First-principles data

When marcasite-type CuSe2(010) surface (15.3 Å film) is calculated with PBE+D3(BJ), the computed band gap is 0.00 eV. Measurements on bulk CuSe2 (phase not stated) find a band gap of 0 eV (a metal, no gap).

When Na2HF(110) surface [P4/mmm, tetragonal] (4.7 Å film) is calculated with HSE06@PBE, the computed band gap is 4.74 eV.

When 2H-GaAs(10-10) surface (13.8 Å film) is calculated with HSE06@PBE, the computed band gap is 1.60 eV. Experimentally, bulk GaAs (zincblende, F-43m) has a band gap of 1.42 eV (298 K).

We ran r2SCAN on GaInO3(0001) surface [R-3, rhombohedral] (9.4 Å film) and found that its computed band gap is 2.46 eV. In experiments on bulk GaInO3 (β-Ga2O3 type, C2/m), the band gap is 3.3 eV (approximate).

We ran LDA on a 2D sheet of MoSTe [Cm, monoclinic] (2 layers) and found that its computed band gap is 0.89 eV.

We ran rev-vdW-DF2 on Tl2AlInSe4(100) surface [I-42m, tetragonal] (12.0 Å film) and found that its computed band gap is 0.85 eV.

We ran PBE on NiAs-type RhBi(10-10) surface (7.2 Å film) and found that its computed band gap is 0.00 eV. When bulk RhBi (B8_1, P63/mmc) is measured, the band gap is 0 eV (a metal, no gap).

We ran HSE06@PBE on a 2D sheet of InGaS2 [P3m1, trigonal] (1 layer) and found that its computed band gap is 2.84 eV.

When BiSbTe3 [R3m, rhombohedral] is calculated with r2SCAN+D3(BJ), the computed band gap is 0.24 eV.

We ran HSE06 on Sn2SSe [Pmn21] and found that its computed band gap is 1.15 eV.

When In9Ga3Se6TeS5 [P31m] is calculated with r2SCAN+D4, the computed band gap is 0.99 eV.

We ran HSE06@PBE on HfZrO4 [P2_1/c, monoclinic] and found that its computed band gap is 5.59 eV.